First-principles data

crystal; space group; case; method; remark; result
reaction Mo((CH3)3CN)2Cl2* → Mo(CH3C(CH2)(CH3)N)((CH3)3CN)Cl2* + H* on Mo(110) precovered with 3.4 C2H5 per nm²; -; 1.75 nm² cell; RPBE//rev-vdW-DF2; it may split as it lands; ETS − EIS, with the adsorbed reactant as initial state 1.41 eV
amorphous InGaZnO4 with 6.9 OH per nm²; -; "surface O atom (bonded to H and In, and to Al of the adsorbate; level with the adsorbate-free surface's top heavy atom) beside the adsorbed product of the step O-H* + O-AlEt2* → (O)2AlEt* + C2H6 (earlier: AlEt3 monomer binds at O-H and loses Et as C2H6), coverage 0.86 per nm²"; r2SCAN on r2SCAN+rVV10 geometries; "one small patch, and a learned potential made the glass; the surface is metastable, as it has a lower form; the product may have lower forms"; "ground-state Bader charge of O -1.38 e; O Bader charge (core-hole state, incl. hole charge) -0.87 e"
Si; -; interstitial rhodium, charge +1, spin 1, about Td symmetry; DD-PBE0 on HSE06 geometries; -; "total rhodium spin population 0.67 electrons; total silicon spin population 1.33 electrons"
amorphous In-Ga-Zn-O (In:Ga:Zn = 3:2:1); -; "Ga atom (bonded to 4 O; 3.77 Å from the defect) at an O vacancy holding one H (charge +1; as H on metal; the missing O was bonded to 2 In and 1 Ga; nearest metals Ga at 1.8 Å, In at 2.2 Å, In at 2.3 Å, In at 3.6 Å and Ga at 3.7 Å)"; HSE06 on r2SCAN geometries; "such values missed their lab check; a learned potential made the glass"; ⁷¹Ga NMR quadrupolar coupling parameter C_Q 6.4 MHz
beta-Ga₂O₃; C2/m, No. 12; rhenium incorporated on the gallium sublattice, charge +3, spin 1/2, on the Ga site with 6 O at a mean 2.00 Å, about Cs symmetry, nucleus: O with 3 Ga at 1.94 to 2.15 Å and 1 Re at 2.02 Å, 2.02 Å from the atom with the most spin, mean of 2 alike; PBEsol on HSE06 geometries; -; "¹⁷O isotropic hyperfine coupling constant -0.59 MHz; ¹⁷O dipolar hyperfine coupling T (A∥ = a_iso + 2T) -5.85 MHz; eQV_zz/h at the ¹⁷O nucleus -2.25 MHz; ∫(ρ↑ − ρ↓) dV over the atom's Voronoi cell 0.045 electrons"
amorphous In-Ga-Zn-O (In:Ga:Zn = 4:2:3); -; "O atom (bonded to 1 Ga and 2 Zn; 3.49 Å from the defect) at an O vacancy (charge 0; the missing O was bonded to 1 In, 1 Ga and 1 Zn; nearest metals Ga at 1.7 Å, Zn at 1.9 Å, In at 2.4 Å, Zn at 3.0 Å and Zn at 3.5 Å)"; HSE06 on r2SCAN geometries; "such values missed their lab check; a learned potential made the glass"; ¹⁷O quadrupole coupling C_Q (eQV_zz/h) 3.61 MHz
dissociation of adsorbed H₂O₂ into 2 adsorbed OH on Ir(111) at an O precoverage of 9.7 nm⁻²; -; 1.03 nm² cell; harmonic transition-state theory on RPBE//rev-vdW-DF2; "the layer rearranges into a higher form than its reference, and a lower one may exist; a structure isn't fully relaxed; the search may have missed a lower arrangement of the layer; the reactant is unbound in this method, so this means little"; "log10 of the forward rate constant in s⁻¹ at 200 °C 10.5; log10 of the forward rate constant in s⁻¹ at 300 °C 10.9; log10 of the forward rate constant in s⁻¹ at 400 °C 11.3"
amorphous Al₂O₃ surface at a coverage of 7.2 OH per nm²; -; "surface O atom (bonded to 2 Al; accepting an H bond from N; 1.0 Å below the adsorbate-free surface's top heavy atom) beside reacted Ta(NtBu)(NEt2)3 (turned into C16H41N4Ta (with H2 from the slab, on O)), coverage 0.45 per nm²"; HSE06 ΔSCF on r2SCAN+rVV10 geometries; "its lab check passed, but had no case like this; one small patch, and a learned potential made the glass; the surface is metastable, as it has a lower form; other products may be lower"; "O 1s binding energy (referenced to the vacuum level of the adsorbate-free surface, calibrated to one measured line) 534.39 eV; O 1s relative binding energy (substrate line set to zero) -1.60 eV"
amorphous In-Ga-Zn oxide (In:Ga:Zn = 1:3:2); -; "Zn atom (bonded to 4 O; 3.10 Å from the defect) at interstitial H (charge -1; as H on metal; nearest metals Ga at 1.6 Å, Zn at 2.3 Å, Zn at 2.4 Å, Ga at 2.7 Å and Zn at 3.1 Å)"; LAK on r2SCAN geometries; "such values missed their lab check; a learned potential made the glass; usually not the lowest form at this charge"; ⁶⁷Zn NMR quadrupolar coupling parameter C_Q 20.8 MHz
amorphous In-Zn-O with In:Zn = 1:2; -; "In atom (bonded to 5 O; 3.63 Å from the defect) at an O vacancy holding one H (charge +1; as H on metal; the missing O was bonded to 2 In and 2 Zn; nearest metals Zn at 2.0 Å, In at 2.1 Å, Zn at 2.1 Å, In at 2.5 Å and Zn at 2.9 Å)"; DFT (r2SCAN); "such values missed their lab check, which had only other elements; a learned potential made the glass"; "C_Q(¹¹⁵In) -216 MHz; EFG asymmetry parameter η 0.78"
AlN; -; zirconium-hafnium pair (Zr_Al–Hf_Al), charge 0, spin 1, about Cs symmetry, nucleus: Zr with 5 N at 2.09 to 2.79 Å, part of the defect and with the most spin; r2SCAN on HSE06 geometries; "hardly checked against measurements for such a metal; the ground state is unsure; the orbital term is left out, and may be large; the isotropic part lacks core polarization; in a test radical the isotropic part was over 25% off the all-electron value"; ⁹¹Zr dipolar hyperfine term T (A∥ = a_iso + 2T) -7.64 MHz
fluorinated (111)-oriented bixbyite In₂O₃ surface with 3.4 μ-F per nm²; -; "surface In atom (bonded to 4 O, and to F of the adsorbate; 1.2 Å below the adsorbate-free surface's top heavy atom) beside reacted MoF6 (split into F5MoO (with O from the slab, on In) and F (on In)), coverage 0.56 per nm²"; HSE06 ΔSCF on r2SCAN+rVV10 geometries; "its lab check passed, but had no case like this; its calibration, in a metal, may not carry over; other products may be lower"; In 3d5/2 binding energy (referenced to the vacuum level of the adsorbate-free surface, calibrated to one measured line) 450.29 eV
monoclinic HfO₂; -; tantalum-silicon pair (Ta_Hf–Si_Hf), in its lowest form at each charge; hybrid DFT (HSE06); not checked against measurements; "minimum eigenvalue of the elastic dipole tensor P(q = +1), electron chemical potential at the VBM (positive for a defect that expands the host) -21.1 eV; intermediate principal value of the elastic dipole tensor (positive = expansive) for charge state +1, Fermi level at the VBM -3.5 eV; largest eigenvalue of the defect force-dipole tensor at charge +1, with the Fermi level at the valence band edge (positive when the defect expands the lattice) -0.1 eV"
Al at the coincidence boundary between Ir (111) and Ti (0001); -; one solute atom per 1.02 nm², matched at 16:13 surface cells, rotated by 13.9°, Ti strained by 2.7% and 2.7%; DFT (r2SCAN); "not checked against measurements; an idealized interface, with no sites tried inside the Ti; the interface's composition is only metastable; a lower structure may exist"; energy change on moving the solute from a substitutional site in bulk Ir to the most stable segregation site -0.03 eV
polar Pca2₁ phase of HfO₂ with 6.25 cat.% Tb and compensating vacancies on 1.56% of O sites; -; stress-free, one quasi-random Hf30Tb2O63 cell; hybrid DFT (HSE06); not checked against measurements; "lattice parameter a 5.264 angstrom; b-axis lattice parameter 5.053 angstrom; c-axis length 5.093 angstrom"
(Sc, Mo) co-doped monoclinic Hf₀.₅Zr₀.₅O₂ (P21/c) with 12.5% Sc and 6.25% Mo on the cation sites; -; stress-free, one quasi-random Hf13Zr13Sc4Mo2O64 cell; DFT (r2SCAN); not checked against measurements; direction-averaged optical permittivity 4.93
Al₃Ru₂; I4/mmm, No. 139; rhodium incorporated on the aluminum sublattice, the lowest of the inequivalent sites, rich limits set by the pure elements or spontaneous vacancies, ignoring other compounds; DFT (r2SCAN); not checked against measurements; "solution energy of Rh under Ru-rich conditions, relative to bulk Rh 0.65 eV; solution energy of Rh under Al-rich conditions, relative to bulk Rh 1.93 eV"
a-In-Ga-Zn-O (In:Ga:Zn = 2:1:2) containing an O_i defect; -; at a site where it rests at charge 0 as a peroxide ion, with O bonded to Zn at 1.94 Å, Zn at 1.95 Å, and O bonded to Ga at 1.90 Å, Zn at 2.10 Å; HISS; "a learned potential made the glass; not checked against measurements, and a related check on crystals missed; a single hole may be bound too weakly; one site in one model; includes a lasting rearrangement of the glass; a lower form of another sort isn't counted"; charge-state transition level (0/-) under the CBM 0.56 eV
InP; -; chromium incorporated on the indium sublattice, neutral, 3 unpaired electrons, 1e20 defects/cm³; r2SCAN + T-matrix and Boltzmann transport; "this method missed its lab check; leaves out scattering by the defect's spin or reorientation; rough, as its electronic state depends on the k-points"; "relative lowering of the 300 K lattice thermal conductivity 81 %; additional thermal resistivity at room temperature 67 m K/kW"
the gas-phase oxidative addition IrH(PF3)3 + SiH2Cl2 → IrH(SiH2Cl)Cl(PF3)3; -; -; PBE0-D3(BJ)//ωB97X-D3(BJ); "the same calculation in ωB97M-V missed its lab check on transition metals' reaction enthalpies; the path may end in a higher isomer of the product"; H(products) − H(reactants) at 298 K -74.7 kJ mol⁻¹
Ge(100)-2×1 surface saturated with H–Ge–Ge–OH dimers, all oriented the same way within a row; -; "C atom (in C6H18N3Sn; bonded to 3 H and N; one of 6 alike) of the adsorbed product of the step O-H* + Sn(NMe2)4 → O-Sn(NMe2)3* + HNMe2, coverage 0.78 per nm²"; HSE06 ΔSCF on r2SCAN+rVV10 geometries; "not checked against measurements; the product may have lower forms"; ΔBE(C 1s) relative to C bound to 3 H and N in TDMASn vapor -0.65 eV
interstitial Au in amorphous HfO₂; -; charge +3, Fermi level at mid-gap, mean over cells' lowest sites; r2SCAN+rVV10 on r2SCAN geometries; "not checked against measurements; a learned potential made the glass; the glass settled further in some cells"; "solution energy relative to bulk Au 5.10 eV; solution energy (atomic Au reference) 1.28 eV"
scandium-doped ZrO₂, monoclinic P21/c polymorph, 12.5% cation-site substitution, 3.12% of O sites vacant as compensation; -; clamped to the polar phase's (001) plane at -2% biaxial strain, in its own lowest orientation, one quasi-random Zr28Sc4O62 cell; r2SCAN+rVV10; not checked against measurements; theoretical electronic band gap (counting any defect levels) 3.96 eV
Nb-doped Ru(0001) (one substitutional dopant, site 4.2 Å below the surface); -; -; r2SCAN+rVV10 on rescaled rev-vdW-DF2 geometries; the same calculation in rev-vdW-DF2 missed its lab check on pure metals; reaction energy ΔE for host + Nb(s) → Nb-substituted host + Ru(s) -0.53 eV